Simulation summary

Si2CGe [P3m1], P substituting for Ge, 1 in 9; DFT (PBE) (remark: doubtful: it includes the strain energy of another functional's geometry); energy of substitution -0.8 eV
orthorhombic MgSiN2 [Pna21], neutral Mg vacancy, 32-atom cell; PBE+D3(BJ); calculated largest E_g near the Fermi energy 3.463 eV; calculated gap between the highest occupied and lowest unoccupied levels 0.000 eV; vs expt.: undoped MgSiN2 (Pna21): band gap 5.6 eV (X-ray emission and absorption)
rock-salt magnesium selenide [Fm-3m, cubic]; SCAN; electron effective mass m* 0.30 m_0
PdPtSbI [P3m1, trigonal], (11-20) surface, 6.3 Å film; r²SCAN+SOC; WF 4.7 eV
CuPt-ordered GaAlAs2 [R3m, rhombohedral], neutral missing As atom (next to 3 Al and 1 Ga), 28-atom cell, from the pure elements; DFT (LDA) (remark: doubtful: it includes the strain energy of another functional's geometry); formation energy 4.3 eV
Mg5ZnO6 [P-6m2, hexagonal], neutral missing O atom (site 1 of 4), 36-atom cell; DFT (PBE); calculated largest E_g near the Fermi energy 1.375 eV; calculated gap between the highest occupied and lowest unoccupied levels 0.664 eV
Al2SiO5 [Pnnm, orthorhombic], neutral O interstitial, 32-atom cell, from the pure elements; RPBE (remark: doubtful: it includes the strain energy of another functional's geometry); formation energy 2.5 eV
BaNi2PAs [I4mm, tetragonal], (100) surface, 7.9 Å film; DFT (LDA); calculated band-gap energy 0.0 eV
Sb2SSeTe, neutral missing Te atom (6-fold site) in a sheet, 20-atom cell; PBE0@PBE (remark: doubtful); ionization energy 5.5 eV
AuAg3 [R-3m]; DFT (PBEsol); ΔE_f 0.0 eV atom⁻¹
huntite-type YFe3B4O12 [R32, rhombohedral], N substitutional on O (site 3 of 3), 4.17% N; DFT (PBE) (remark: not the ground state; doubtful); net spin magnetic moment per cell 27.1 Bohr magnetons
Au5Cd8 [I-43m], neutral Cd-on-Au antisite (13-fold site), 26-atom cell, Au-rich; MACE-MPA-0 (machine-learned potential); formation energy 0.5 eV
In3Ga2 [I4/mmm]; DFT (PBE); cell volume per atom 24 Å³/atom
Y2ScInN4 [I4/mmm], (100) surface, 9.5 Å film; DFT (LDA) (remark: doubtful: it includes the strain energy of another functional's geometry); E_surf 1.2 J m⁻²
NaAg3F4 [Pm-3m, cubic]; PBE+rVV10L (remark: doubtful: it includes the strain energy of another functional's geometry); mixing enthalpy with respect to Fm-3m AgF and Fm-3m NaF 17.09 meV per atom
Si5C4Ge [Cm], neutral Ge-on-Si antisite (next to 3 C), 30-atom cell, from the pure elements; SevenNet-0 (machine-learned potential); formation energy 0.9 eV
Pb2HfTiO6 [Amm2, orthorhombic], Nb substitutional on Hf, 1 in 4; PBE+U (remark: doubtful); net spin magnetic moment per cell 1 Bohr magnetons; maximum local spin moment 0.250 Bohr magnetons
B27 titanium monosilicide, (010) surface, 3.6 Å film; DFT (r2SCAN) (remark: doubtful); WF 4.4 eV
SnGe [P63/mmc], (10-10) surface, 17.8 Å film; DFT (PBE) (remark: doubtful); E_surf 0.4 J m⁻²
Al3N2P [P3m1]; DFT (PBE); N(E) within ~0.4 eV of E_F 0.055 states/eV per atom
W3MoS8 [Imm2], neutral W vacancy (site 1 of 2), 24-atom cell; PBE+D3(BJ); avg. 1NN radial relaxation around the defect (+ outward, − inward) -0.011 angstrom; maximum atomic displacement in the host lattice 0.423 angstrom
CrFeB4 [P-6m2, hexagonal], Co substitutional on Fe, 1 in 4; DFT (PBEsol); N(E) within ~0.4 eV of E_F 0.471 states/eV per atom
Mg4ZnO5 [R-3m, rhombohedral], neutral missing Mg atom (site 1 of 2), 40-atom cell, from the pure elements; SevenNet-0+D3(BJ) (machine-learned potential); formation energy 7.8 eV
Cu (copper); RPBE; N(E) within ~0.2 eV of E_F 0.300 states/eV per atom; average band velocity magnitude at E_F 11.18 10⁵ m/s
W2Mo2S5Se3 [Pm, monoclinic], neutral Se-on-Mo antisite (next to 5 S and 1 Se), 24-atom cell, from the pure elements; rev-vdW-DF2 (remark: doubtful: it includes the strain energy of another functional's geometry); formation energy 6.1 eV
NbMn [Cmmm], (010) surface, 11.1 Å film; DFT (LDA) (remark: doubtful); WF 4.3 eV
AuBeSb [Cmc21, orthorhombic], neutral missing Au atom, 24-atom cell; revPBE; N(E) within ~0.4 eV of E_F 0.132 states/eV per atom
TiFeH2 [Cmmm], Al substituting for Fe, 12.5% Al; DFT (PBEsol) (remark: doubtful); N(E) within ~0.4 eV of E_F 0.579 states/eV per atom; spin polarisation near the Fermi level 0.14 %; net spin magnetic moment per cell 1.414 Bohr magnetons; maximum local spin moment 0.935 Bohr magnetons
rock-salt cesium bromide, (001) surface, 14.4 Å film; hybrid DFT (HSE06); ionization energy 6.4 eV; vs expt.: CsBr (Pm-3m): ionisation energy 7.29 eV (photoelectric threshold)
Cu3Au-type ScIr3, (111) surface, 9.0 Å film; DFT (r2SCAN); WF 4.5 eV
SiP2 (silicon diphosphide) [Pbam, orthorhombic], atomically thin sheet, 3 layers; rev-vdW-DF2; ionization energy 5.3 eV
InBP2 [R3m, rhombohedral]; DFT (PBE); cell volume per atom 18 Å³/atom